Formula & Space group & System & Functional & Remark & Average electron effective mass [m₀] \\
\hline
ordered Ga₀.₅Al₀.₅P & No. 115 & (001) plane strained biaxially by +1% & PBE & doubtful & 0.29 \\
ordered Sc₀.₆₂₅Al₀.₃₇₅N & No. 10 & Pm atomic arrangement with 54% mixed pairs & PBE & - & 0.23 \\